Simulation summary

CaSr$_{2}$Te$_{3}$ (Immm, orthorhombic) by r²SCAN+rVV10 => VB1–VB2 splitting 0.00 eV
Cr$_{3}$GaMn$_{2}$O$_{8}$ (R$\bar{3}$m, rhombohedral) by r²SCAN+U => number of electrons in occupied 3d states per Cr atom 4.1, barycentre of the filled part of the Cr 3d band referenced to the valence band edge E$_{v}$ -2.23 eV, number of electrons in occupied 2p states per O atom 5.1, barycentre of the filled part of the O 2p band referenced to the valence band edge E$_{v}$ -3.78 eV